Simulation summary

Within MACE-MPA-0 (machine-learned potential), intermetallic FeCo2Ni4 (R-3m) (remark: without LO-TO splitting) is found to have a top zone-centre optical mode of 266 1/cm.
CoPt2Al2 (Imm2) was studied in PET-OMat-S (machine-learned potential), where its atomic volume equals 14.1 A^3/atom.
The (11-20) surface of Mg2Zn2S3Se (P3m1) (5.9 Å film) was studied in r²SCAN, where its electron affinity equals 2.97 eV.
The (100) surface of ordered AlAs0.4Sb0.6 (I-4m2) (thickness t = 6.3 Å) was studied in GGA-PBEsol, where its average nearest-neighbor distance equals 2.548 angstrom, its separation of the film's two opposite outermost atomic planes equals 4.891 angstrom and its min. internuclear distance equals 2.458 angstrom.